crystal & space group & method & remark & ΔH_f [eV atom⁻¹] \\
\hline
PbGe3Se6 & Pm, monoclinic & PET-OMat-S (machine-learned potential) & doubtful: it includes the strain energy of another functional's geometry & -0.2 \\